MoPt2-type VNi2(110) slab, 4.1 Å thick film
functional: LDA
mean density of states in a window of roughly ±0.2 eV centred on EF: 0.781 states/eV per atom

YNbSe4 [P2/m], sheet, 1 layer
functional: r2SCAN
mean density of states in a window of roughly ±0.2 eV centred on EF: 0.148 states/eV per atom

monoclinic MoReS3Se [Pm], atomically thin sheet, 3 ML
functional: LDA
mean density of states in a window of roughly ±0.2 eV centred on EF: 0.533 states/eV per atom

cubic In(001) slab [Im-3m], 5.6 Å thick film
functional: r2SCAN
mean density of states in a window of roughly ±0.2 eV centred on EF: 0.555 states/eV per atom

cubic LiSc2Pt(110) slab [Fm-3m], 6.9 Å thick film
functional: r2SCAN
mean density of states in a window of roughly ±0.2 eV centred on EF: 1.190 states/eV per atom

cubic Mg2ZnPd(110) slab [Fm-3m], 4.6 Å thick film
functional: PBE
mean density of states in a window of roughly ±0.2 eV centred on EF: 0.528 states/eV per atom

orthorhombic CrCTe(100) slab [Pmn2_1], 8.5 Å thick film
functional: AM05
mean density of states in a window of roughly ±0.2 eV centred on EF: 0.394 states/eV per atom
electron spin polarization in an energy window around EF: 72.21 %
largest atomic spin magnetic moment: 2.216 Bohr magnetons

monoclinic HfSnS2Se2 [C2/m]
functional: LDA
mean density of states in a window of roughly ±0.2 eV centred on EF: 0.187 states/eV per atom